## AlNiLi₂O₄ (P2/m)
r2SCAN+U results
E_f: -2.28 eV/atom

## Gd2Ir3PtSi4 (P-4m2)
DFT-r2SCAN results
volume per atom: 16.6 Å3/atom

## TiMgLi₂O₄ (P2/c)
DFT-r2SCAN results
volume per atom: 8.9 Å3/atom

## anticotunnite Na₂S
DFT-HSE06 results
calculated direct band gap: 3.22 eV
volumetric mass density: 2.04 g cm⁻³
E_compound − E_competing phases: 41 meV atom⁻¹
experiment: Na2S (Fm-3m): density 1.86 g/cm³ (298 K)

## Li2Mn2OTe2 (P21/m)
DFT-r2SCAN results
E_f: -1.20 eV/atom

## HgAgCs₂F₆ (I4/mmm)
DFT-r2SCAN results
magnetization M: 0.00 Bohr magnetons per atom

## FeSrBaO₄ (Aea2)
r2SCAN+U results
E_f: -2.46 eV/atom

## B1 AgCl
AFQMC on cohesion (against r2SCAN+rVV10) results
ΔE_coh (AFQMC − DFT): -0.11 eV/atom

## CaAl2Si2-type Cd₂BaAs₂
DFT-r2SCAN results
volumetric mass density: 6.14 g cm⁻³
E_compound − E_competing phases: -86 meV atom⁻¹
cohesive energy per atom: 2.79 eV/atom

## B19 IrW
DFT-PBE results
volumetric mass density: 20.62 g cm⁻³
E_compound − E_competing phases: -68 meV atom⁻¹
cohesive energy per atom: 8.17 eV/atom
electronic DOS g(E_F): 0.62 per eV per atom

## ZnNaAs (P4/nmm)
HSEsol results
volume per atom: 19.9 Å3/atom

## Ni₂Sr₂GeN (Immm)
DFT-r2SCAN results
E_f: -0.59 eV/atom

## Cu₂KS₂ (I4/mmm)
PET-OMAD results
isochoric thermal pressure coefficient γ_V (ML potential, 300 K): 2.40 MPa/K

## Mg₃Fe₂O₈H₄ (P-3m1)
r2SCAN+rVV10 results
site magnetic moment (max.): 3.51 Bohr magnetons
saturation magnetisation μ_0M_s: 0.00 T
lowest energy among non-FM spin configurations, referenced to FM: -284 meV per magnetic atom

## BaCuSi2O6 (I4/m)
DFT-r2SCAN results
E_f: -2.69 eV/atom

## Os₃RuMn (P2/m)
DFT-r2SCAN results
magnetization M: 0.00 Bohr magnetons per atom

## LiBaGaF6 (F-43m)
DFT-PBE results
E_f: -3.13 eV/atom

## CrCs₂Cl₄ (Cmce)
r2SCAN+rVV10 results
conduction-band-edge exchange splitting ΔE_ex: 1.53 eV

## Cu₃Tl₄K₂Cl₁₀ (Pmm2)
r2SCAN+rVV10 results
volume per atom: 24.7 Å3/atom

## RbNbF6 (I41)
DFT-PBE results
E_f: -3.13 eV/atom

## CsNaTe (P4/nmm)
HSEsol results
volume per atom: 39.1 Å3/atom

## SnFeF₆ (P-1)
r2SCAN+U results
volumetric mass density: 4.36 g cm⁻³
E_compound − E_competing phases: -47 meV atom⁻¹

## KNaMn2O4 (C2/m)
r2SCAN+rVV10 results
site magnetic moment (max.): 3.14 Bohr magnetons
saturation magnetisation μ_0M_s: 0.00 T
lowest energy among non-FM spin configurations, referenced to FM: -78 meV per magnetic atom

## PrCu2O4 (C2/c)
DFT-PBE results
E_f: -1.58 eV/atom

## Zn(IO3)2 (P21)
DFT-HSE06 results
calculated direct band gap: 4.74 eV

## Y₃S₂F₂ (R-3m)
r2SCAN+rVV10 results
volume per atom: 17.8 Å3/atom

## ZnMnCaSb₂ (P-3m1)
r2SCAN with spin-orbit coupling, self-consistent results
magnetic anisotropy constant K (r²SCAN, self-consistent): -0.28 MJ/m³
E_MCA per magnetic atom (self-consistent r2SCAN+SOC): -0.230 meV

## Li4TiS4 (P42/nmc)
DFT-HSE06 results
calculated band gap: 3.96 eV

## ZnCs₃Br₅ (I4/mcm)
r2SCAN+rVV10 results
magnetization M: 0.00 Bohr magnetons per atom

## La4B7C9 (Pmm2)
DFT-PBE results
E_f: -0.36 eV/atom

## PtNiK₂O₆ (C2/c)
r2SCAN+U results
magnetization M: 0.00 Bohr magnetons per atom

## MnLiF₃ (R3)
DFT-r2SCAN results
volume per atom: 11.1 Å3/atom